First-principles data

InGa5N2As4 (space group #6), Se-on-As substitution (site 3 of 4), 1 out of 8 by LDA (remark: doubtful: it includes the strain energy of another functional's geometry) => energy of substitution -0.4 eV
RhCu4Zn5 (space group #123) by HSEsol => theoretical energy band gap 0.0 eV